{"compound": "Ru3AgCu2", "space_group": "P4/mmm", "method": "HSE06", "calculated energy gap [eV]": 0.00}
{"compound": "TiZn2Si", "space_group": "P4/mmm", "method": "HSEsol", "remark": "without LO-TO splitting", "top zone-centre optical mode [cm⁻¹]": 347}